Simulation summary

Crystal & Case & Functional & Smallest bond length between C of the adsorbate and Ru of the surface [Å] & Smallest bond length between H of the adsorbate and Ru of the surface [Å] & Longest C-H bond length in the adsorbate [Å] \\
\hline
CH2 adsorbed on Ru(0001) precovered with 1.9 (MeCp) per nm² & 1.59 nm² cell & rev-vdW-DF2 & 2.06 & 1.82 & 1.22 \\